First-principles data

Ga₂Y₄O₉ (Pbcn) by r²SCAN shifted to the HSE06 gap => refractive index in the long-wavelength limit 1.93, ε_inf 3.73, n(589 nm) 1.96, birefringence Δn at long wavelengths 0.035, refractive-index anisotropy at 589 nm 0.036, Abbe value 45
DyCl3 (Cmcm) by r²SCAN+rVV10 shifted to the HSE06 gap => refractive index in the long-wavelength limit 1.92, ε_inf 3.68, n(589 nm) 1.95, birefringence Δn at long wavelengths 0.087, refractive-index anisotropy at 589 nm 0.094, Abbe value 38
NpNaRbBr₆ (P3̄1c) by r²SCAN+rVV10 shifted to the HSE06 gap => refractive index in the long-wavelength limit 1.73, ε_inf 3.00, n(589 nm) 1.77, birefringence Δn at long wavelengths 0.004, refractive-index anisotropy at 589 nm 0.005, Abbe value 23
C₁₁H₂₁NO₇ (P2₁) by r²SCAN+rVV10 shifted to the HSE06 gap => refractive index in the long-wavelength limit 1.57, ε_inf 2.46, n(589 nm) 1.58, birefringence Δn at long wavelengths 0.067, refractive-index anisotropy at 589 nm 0.072, Abbe value 65
SrAu₂S₄O₁₆ (C2/m) by r²SCAN shifted to the HSE06 gap => refractive index in the long-wavelength limit 1.79, ε_inf 3.22, n(589 nm) 1.86, birefringence Δn at long wavelengths 0.265, refractive-index anisotropy at 589 nm 0.329, Abbe value 15
Pb₃SrS₄ (Cmmm) by r²SCAN shifted to the HSE06 gap + SOC => refractive index in the long-wavelength limit 3.47, ε_inf 12.0, n(589 nm) 3.83, birefringence Δn at long wavelengths 0.041, refractive-index anisotropy at 589 nm 0.117, threshold energy for direct absorption of 1 per micrometer 0.74 eV
Cs₂MnAsO₇C (P2₁/m) by r²SCAN+U shifted to the HSE06 gap => refractive index in the long-wavelength limit 1.67, ε_inf 2.79, n(589 nm) 1.70, birefringence Δn at long wavelengths 0.151, refractive-index anisotropy at 589 nm 0.178, Abbe value 26
PaScBa₂S₆ (P2₁/c) by r²SCAN+rVV10 shifted to the HSE06 gap => refractive index in the long-wavelength limit 2.47, ε_inf 6.10, n(589 nm) 2.66, birefringence Δn at long wavelengths 0.008, refractive-index anisotropy at 589 nm 0.011, Abbe value 8.8
AlNa₃Br₆ (Cmc2₁) by r²SCAN+rVV10 shifted to the HSE06 gap => refractive index in the long-wavelength limit 1.70, ε_inf 2.88, n(589 nm) 1.73, birefringence Δn at long wavelengths 0.009, refractive-index anisotropy at 589 nm 0.010, Abbe value 34
VBaCsS₄ (Pnma) by r²SCAN+rVV10 shifted to the HSE06 gap => refractive index in the long-wavelength limit 2.31, ε_inf 5.34, n(589 nm) 2.54, birefringence Δn at long wavelengths 0.033, refractive-index anisotropy at 589 nm 0.091, threshold energy for direct absorption of 1 per micrometer 2.56 eV
AlInMnF₆ (P312) by r²SCAN+U shifted to the HSE06 gap => refractive index in the long-wavelength limit 1.56, ε_inf 2.44, n(589 nm) 1.59, birefringence Δn at long wavelengths 0.020, refractive-index anisotropy at 589 nm 0.026, Abbe value 27
Na3LiBe2F8 (P21/c) by r²SCAN shifted to the HSE06 gap => refractive index in the long-wavelength limit 1.33, ε_inf 1.78, n(589 nm) 1.34, birefringence Δn at long wavelengths 0.002, refractive-index anisotropy at 589 nm 0.002, Abbe value 130
Cu₃Li₂KAs₂ (R3̄m) by r²SCAN shifted to the HSE06 gap => refractive index in the long-wavelength limit 3.47, ε_inf 12.1, n(589 nm) 3.31, birefringence Δn at long wavelengths 0.668, refractive-index anisotropy at 589 nm 0.332, threshold energy for direct absorption of 1 per micrometer 0.89 eV
ThK₂Cl₈ (C2/m) by r²SCAN+rVV10 shifted to the HSE06 gap => refractive index in the long-wavelength limit 1.66, ε_inf 2.76, n(589 nm) 1.69, birefringence Δn at long wavelengths 0.229, refractive-index anisotropy at 589 nm 0.267, Abbe value 28
PbFr₂F₆ (P3̄m1) by r²SCAN shifted to the HSE06 gap + SOC => refractive index in the long-wavelength limit 1.59, ε_inf 2.52, n(589 nm) 1.61, birefringence Δn at long wavelengths 0.016, refractive-index anisotropy at 589 nm 0.016, Abbe value 49
Li₂CsSbI₆ (R3̄) by r²SCAN shifted to the HSE06 gap + SOC => refractive index in the long-wavelength limit 2.13, ε_inf 4.55, n(589 nm) 2.34, birefringence Δn at long wavelengths 0.068, refractive-index anisotropy at 589 nm 0.111, Abbe value 5.8
FeF3 (R-3) by r²SCAN+U+rVV10 shifted to the HSE06 gap => refractive index in the long-wavelength limit 1.55, ε_inf 2.39, n(589 nm) 1.57, birefringence Δn at long wavelengths 0.073, refractive-index anisotropy at 589 nm 0.079, Abbe value 36; vs experiment: FeF3 (rhombohedral, R-3c): refractive index 1.54 (single crystal, at 525 nm)
C18H14FNO2 (P-1) by r²SCAN+rVV10 shifted to the HSE06 gap => refractive index in the long-wavelength limit 1.83, ε_inf 3.34, n(589 nm) 1.91, birefringence Δn at long wavelengths 0.479, refractive-index anisotropy at 589 nm 0.605, Abbe value 12
C8H32N4O16P4 (P-1) by r²SCAN+rVV10 shifted to the HSE06 gap => refractive index in the long-wavelength limit 1.54, ε_inf 2.38, n(589 nm) 1.55, birefringence Δn at long wavelengths 0.013, refractive-index anisotropy at 589 nm 0.013, Abbe value 83
Sn₂ScNaF₈ (P1̄) by r²SCAN+rVV10 shifted to the HSE06 gap => refractive index in the long-wavelength limit 1.64, ε_inf 2.68, n(589 nm) 1.67, birefringence Δn at long wavelengths 0.050, refractive-index anisotropy at 589 nm 0.057, Abbe value 31
GaK₃S₃ (P2₁/c) by r²SCAN+rVV10 shifted to the HSE06 gap => refractive index in the long-wavelength limit 1.92, ε_inf 3.70, n(589 nm) 1.99, birefringence Δn at long wavelengths 0.032, refractive-index anisotropy at 589 nm 0.036, Abbe value 21
AgErS₂ (I4₁md) by r²SCAN shifted to the HSE06 gap => refractive index in the long-wavelength limit 2.56, ε_inf 6.54, n(589 nm) 2.72, birefringence Δn at long wavelengths 0.091, refractive-index anisotropy at 589 nm 0.117, threshold energy for direct absorption of 1 per micrometer 3.25 eV
Sr₄O₄Se₃ (Pm) by r²SCAN shifted to the HSE06 gap => refractive index in the long-wavelength limit 2.07, ε_inf 4.28, n(589 nm) 2.16, birefringence Δn at long wavelengths 0.084, refractive-index anisotropy at 589 nm 0.104, Abbe value 16
DyPaN2Se (I4mm) by r²SCAN shifted to the HSE06 gap => refractive index in the long-wavelength limit 2.87, ε_inf 8.25, n(589 nm) 3.17, birefringence Δn at long wavelengths 0.272, refractive-index anisotropy at 589 nm 0.363, threshold energy for direct absorption of 1 per micrometer 2.66 eV
In₂Pb₃Cl₈ (C2/m) by r²SCAN shifted to the HSE06 gap + SOC => refractive index in the long-wavelength limit 2.07, ε_inf 4.29, n(589 nm) 2.22, birefringence Δn at long wavelengths 0.016, refractive-index anisotropy at 589 nm 0.050, threshold energy for direct absorption of 1 per micrometer 2.51 eV
BaRbPS₄ (Pnma) by r²SCAN+rVV10 shifted to the HSE06 gap => refractive index in the long-wavelength limit 2.06, ε_inf 4.23, n(589 nm) 2.12, birefringence Δn at long wavelengths 0.023, refractive-index anisotropy at 589 nm 0.032, Abbe value 22
Rb3Ca2MgCl9 (P-3m1) by r²SCAN+rVV10 shifted to the HSE06 gap => refractive index in the long-wavelength limit 1.65, ε_inf 2.71, n(589 nm) 1.67, birefringence Δn at long wavelengths 0.000, refractive-index anisotropy at 589 nm 0.000, Abbe value 48
ZnLi₂At₄ (I4̄2m) by r²SCAN+rVV10 shifted to the HSE06 gap => refractive index in the long-wavelength limit 2.08, ε_inf 4.33, n(589 nm) 2.18, birefringence Δn at long wavelengths 0.013, refractive-index anisotropy at 589 nm 0.013, Abbe value 14
InBr₃ (C2/m) by r²SCAN+rVV10 shifted to the HSE06 gap => refractive index in the long-wavelength limit 2.00, ε_inf 4.00, n(589 nm) 2.06, birefringence Δn at long wavelengths 0.025, refractive-index anisotropy at 589 nm 0.028, Abbe value 21
Pb₉O₄Br₁₀ (P4/n) by r²SCAN shifted to the HSE06 gap + SOC => refractive index in the long-wavelength limit 2.36, ε_inf 5.55, n(589 nm) 2.51, birefringence Δn at long wavelengths 0.071, refractive-index anisotropy at 589 nm 0.102, Abbe value 11
TiFe₂Bi₂PbO₉ (Cmm2) by r²SCAN+U shifted to the HSE06 gap => refractive index in the long-wavelength limit 2.35, ε_inf 5.52, n(589 nm) 2.45, birefringence Δn at long wavelengths 0.022, refractive-index anisotropy at 589 nm 0.025, Abbe value 17
C₁₂H₂₄INaO₆ (R3̄) by r²SCAN+rVV10 shifted to the HSE06 gap => refractive index in the long-wavelength limit 1.61, ε_inf 2.59, n(589 nm) 1.63, birefringence Δn at long wavelengths 0.013, refractive-index anisotropy at 589 nm 0.011, Abbe value 44